First-principles data

* trigonal MgLaNi₂Ga₂ in P-3m1, No. 164: PET-OMat-S (machine-learned potential) elastic constant C44 35.99 GPa, Poisson's ratio (Hill average) 0.304, longitudinal speed of sound in a polycrystal 4.502 km/s, transverse speed of sound in a polycrystal 2.388 km/s, elastic Debye temperature 301.6 K
* tetragonal AlLa₃Y₂ in P4/mmm, No. 123: PBEsol density 5.560 g/cm³, mean distance to the nearest neighbour 3.377 Å, lattice constant a 3.672 Å, lattice constant c 13.77 Å, mean distance from the Al site to its 12 nearest neighbours 3.365 Å
* monoclinic TlAlPAs in Cc, No. 9: PET-OMat-S (machine-learned potential) volume 26 Å³/atom
* orthorhombic HfGe in Cmcm, No. 63: PBEsol (remark: doubtful) mean Fermi velocity 4.671 10⁵ m/s
* Cd2SiTe4 in I-42m: PBEsol elastic constant C33 32.06 GPa, elastic constant C44 18.95 GPa, Poisson's ratio (Hill average) 0.295, longitudinal speed of sound in a polycrystal 2.765 km/s, transverse speed of sound in a polycrystal 1.490 km/s, elastic Debye temperature 154.0 K
* trigonal Sc₃Te₂Se in P-3m1, No. 164, -3% [0001] uniaxial strain: HSE06 calculated band gap 0.0 eV
* monoclinic Al₂Si₂O₇ in C2/m, No. 12: PBEsol bulk modulus 200 GPa
* tetragonal MgZnCuInS₄ in I-4, No. 82, strained +6.75% in shear between [001] and [110]: vdW-DF-cx+U calculated band gap 1.4 eV
* cubic Zn₃PbTe₄ in P-43m, No. 215: HSE06 mean electron mass 0.16 m_e
* Ca2SnGeS4 in P2/m: LDA bulk modulus 68 GPa
* trigonal TiMo₃S₆Te₂ in P3m1, No. 156: BEEF-vdW energy of formation -0.8 eV/atom
* monoclinic Ag₂CdSiSeTe₃ in Cm, No. 8: r2SCAN lattice constant a 8.700 Å, lattice constant b 8.815 Å, lattice constant c 7.572 Å, density 5.660 g/cm³, mean distance to the nearest neighbour 2.533 Å, β of the conventional cell 124.3 °
* orthorhombic HfTiPd₂W₂ in Imm2, No. 44, +2.25% [010] uniaxial strain: HSE12s calculated band gap 0.0 eV
* rhombohedral gallium trichloride in R-3, No. 148, under 3 GPa pressure: rVV10 (remark: without LO-TO splitting) top optical phonon 308 cm-1
* orthorhombic YTeF in Pnma, No. 62, at the lattice parameters of YSeF: PBEsol mean distance to the nearest neighbour 2.418 Å, mean distance from the Te site to its 5 nearest neighbours 3.018 Å
* tetragonal ZrOSe in P4/nmm, No. 129: MN15 calculated smallest direct gap 2.957 eV